Computed values

La2Pd3Si (Fmmm) was studied in DFT (r2SCAN), where its reflectance at 450 nm equals 46 %, its reflectance at 550 nm equals 44 %, its reflectance at 633 nm equals 54 % and its reflectance at 650 nm equals 55 %.
Within r2SCAN+U shifted to the HSE06 gap, MgFeCrO4 (P4122) is found to have an absorption threshold for vertical transitions at α = 1 μm⁻¹ of 3.24 eV, a theoretical E_onset − E_g of 0.13 eV, an absorption threshold for vertical transitions at α = 10 μm⁻¹ of 3.72 eV, an α_dir(589 nm) of 0.00 per μm and an ideal solar cell efficiency for a 0.5 μm thick absorber with direct absorption only of 2.6 %.
Within r2SCAN+rVV10, Na3PaSn2Te6 (C2/m) is found to have a mean atomic volume of 31.9 A^3/atom.
Within r2SCAN+rVV10, Y4AuTe2Se (P2/m) is found to have an absorptive part of the interband relative permittivity at 3 eV of 5.8 and an absorptive part of the interband relative permittivity at 5 eV of 7.7.
Within GW (G₀W₀@r2SCAN), RbLaSe2 (R-3m) is found to have a theoretical VBM–CBM gap of 3.62 eV.
Within r2SCAN+rVV10, Ba3Zr2S7 (P42/mnm) is found to have a bulk modulus of 66 GPa.
C14H10F2N2O2 (P2_1/c) was studied in r2SCAN+rVV10, where its E_above_hull equals 300 meV atom⁻¹, its cohesive energy E_c equals 5.21 eV/atom and its density equals 1.62 g/cc.
Rb3Pb2US6 (C2/m) was studied in hybrid DFT (HSE06), where its theoretical minimum direct band gap equals 2.24 eV.
Within DFT (r2SCAN), La3Cu2Ga7 (R-3m) is found to have a partial DOS of La 5d states at E_F per eV and La atom of 0.74, a partial DOS of La 4f states at E_F per eV and La atom of 0.077, a partial DOS of Cu 3d states at E_F per eV and Cu atom of 0.071, a partial DOS of Ga 4s states at E_F per eV and Ga atom of 0.032 and a partial DOS of Ga 4p states at E_F per eV and Ga atom of 0.25.
Sc4HfIn5 (P4/mmm) was studied in DFT (r2SCAN), where its theoretical band-gap energy (incl. SOC) equals 0.00 eV.
Within DFT (r2SCAN), Sr2Ir3AuGa4 (P-4m2) is found to have a partial DOS of Sr 4d states at E_F per eV and Sr atom of 0.31, a partial DOS of Ir 5d states at E_F per eV and Ir atom of 0.50, a partial DOS of Au 5d states at E_F per eV and Au atom of 0.14, a partial DOS of Ga 4s states at E_F per eV and Ga atom of 0.063 and a partial DOS of Ga 4p states at E_F per eV and Ga atom of 0.36.
Within r2SCAN+U+rVV10, NaNi4(CO3)3(OH)3·3H2O (P6_3) is found to have a Pugh ratio (K/G) of 1.83, a longitudinal sound velocity v_L of 6.11 km/s, a transverse wave speed c_T of 3.44 km/s, a v_m of 3.82 km/s, a characteristic Debye temperature Θ of 555 K and a κ_ph,min of 1.7 W m⁻¹ K⁻¹.